heavily F-doped α-Ga₂O₃ (R-3c), [F] = 6.5×10²⁰ cm⁻³ (1.04% of O sites) (neutral dopants in a periodic supercell, undoped r2SCAN lattice parameters, without SOC) was studied in TASK on r2SCAN geometries (remark: the same calculation in HSE06 missed its lab check), where its optical effective mass m*_opt from rigidly filling the undoped host's conduction band with as many electrons equals 0.388 m_0 and its unscreened plasmon energy of the undoped host at matched electron density in the rigid-band approximation (RBA) equals 1.52 eV.

Within TASK on r2SCAN+rVV10 geometries, the 2H polytype of MoSe₂ (P63/mmc) with antimony replacing 6.25% of the selenium (2.0×10²¹ dopant atoms per cm³) (ordered uncharged dopants in a bulk layered crystal, r2SCAN+rVV10-optimized lattice of the undoped material, spin-orbit effects ignored) (remark: the same calculation in HSE06 missed its lab check) is found to have a rigid-band m*_opt of the dopant-free host at matched hole concentration of 1.01 m_0 and an unscreened plasma frequency ħω_p (rigid-band model of the undoped host, same hole density) of 1.66 eV.